formula	symmetry	functional	remark	alloy formation enthalpy from the F-43m parent compounds HgTe and HgS [meV per atom]
Hg4Te3S	P-43m	M06-SX	doubtful: it includes the strain energy of another functional's geometry	22.58